Computed values

1. monoclinic CuNiF8 (space group P2/c, monoclinic): r²SCAN density 4.11 g/cm³, energy above competing phases 87 meV/atom, cohesive energy 2.93 eV/atom
2. triclinic NaCaY2Mn2Zr2O12 (space group P1, triclinic): r²SCAN magnetic moment 0.35 μB/atom
3. rhombohedral FeSc2RuTe6 (space group R-3, rhombohedral): r2SCAN+rVV10 volume 25.6 Å³/atom
4. NaMnO3 (space group Pnma): a learned potential, on a structure that the potential relaxed and DFT didn't volume by a learned potential, on a structure that it relaxed and DFT didn't 9.72 Å³ per atom, formation energy by a learned potential, on a structure that it relaxed and DFT didn't -1.477 eV per atom, energy above rivals by a learned potential, on a structure that it relaxed and DFT didn't 278 meV per atom
5. monoclinic Ca2Ru3O8 (space group C2/m, monoclinic): HSE calculated least direct gap 1.85 eV
6. tetragonal La5PbGe2O (space group I4/mcm, tetragonal): r²SCAN magnetic moment 0.00 μB/atom
7. triclinic GaMoTe2 (space group P-1, triclinic): r2SCAN+rVV10 formation energy -0.30 eV/atom
8. HfMnNiZn2Ge4 (space group P4/nmm): r²SCAN magnetic moment 0.00 μB/atom
9. monoclinic Bi2Zn2Mn3In4Te8 (space group C2, monoclinic): r2SCAN+rVV10 gain of a spin spiral over the lowest collinear order 0.8 meV per magnetic atom, period of the spin spiral 26 Å, angle from collinear of the spiral's nearest spins that turn 62 °, twist of the spin spiral 140 ° per nm
10. orthorhombic BiMg3O5 (space group Pnnm, orthorhombic): r2SCAN+rVV10 formation energy -2.35 eV/atom
11. beta-KrF2 (space group P4_2/mnm, tetragonal): r2SCAN+rVV10 magnetic moment 0.00 μB/atom
12. orthorhombic Ba2Ni3Ir5 (space group Pmc2_1, orthorhombic): r²SCAN density 11.33 g/cm³, energy above competing phases 82 meV/atom, cohesive energy 5.51 eV/atom, states at Fermi level 0.62 per eV per atom
13. WCu3 (space group P-3): r²SCAN magnetic moment 0.00 μB/atom
14. EuPtTiTe5 (space group P21/m): r²SCAN formation energy -0.91 eV/atom
15. rhombohedral InAlSi2S6 (space group R3, rhombohedral): r²SCAN density 3.02 g/cm³, energy above competing phases 47 meV/atom, cohesive energy 4.12 eV/atom
16. trigonal RhSCl (space group P3m1, trigonal): HSE calculated least direct gap 2.83 eV
17. cubic Ti8Cr4InSn3 (space group P-43m, cubic), double counting: fixed, bands: pbesol, kelvin: 600: PBEsol+DMFT at 600 K with a fixed double counting, paramagnetic paramagnet's gap by DMFT 0.0 eV, mass enhancement by DMFT 2.84, electronic heat capacity coefficient γ by DMFT, per formula unit 139.6 mJ/(mol K²), lasting local moment by DMFT 1.93 μB, instantaneous local moment by DMFT 2.87 μB
18. rhombohedral AcNi2Ge (space group R-3m, rhombohedral): r²SCAN shear modulus 30 GPa, Young's modulus 82 GPa
19. tetragonal BaTiN2 (space group P4/nmm, tetragonal): r²SCAN density 5.55 g/cm³, energy above competing phases -117 meV/atom, cohesive energy 5.60 eV/atom
20. rhombohedral Ca3Ru (space group R-3m, rhombohedral): r²SCAN formation energy 0.02 eV/atom
21. orthorhombic VSbO3 (space group Pnma, orthorhombic): r2SCAN+U formation energy -1.84 eV/atom
22. orthorhombic Ca2Si (space group Pnma): diffusion Monte Carlo on cohesion (with LDA's fixed nodes, against r2SCAN) correction by diffusion Monte Carlo to the cohesive energy -0.23 eV per atom
23. orthorhombic Ba2OI2 (space group Ibam, orthorhombic): r²SCAN shear modulus 10 GPa, Young's modulus 26 GPa
24. orthorhombic LaTi4Pd2 (space group Pmmn, orthorhombic): r²SCAN density 6.71 g/cm³, energy above competing phases 50 meV/atom, cohesive energy 4.80 eV/atom, states at Fermi level 0.99 per eV per atom